| compound | symmetry | functional | remark | heat of formation [eV/atom] |
|---|---|---|---|---|
| intermetallic Fe6PtNi | P4/mmm | PET-OMat-S (machine-learned potential) | doubtful: it relaxed to a cell whose proportions differ from the given one's by over 8% | -0.02 |
| Au7Cu3 | C2 | PET-OMat-S (machine-learned potential) | - | 0.00 |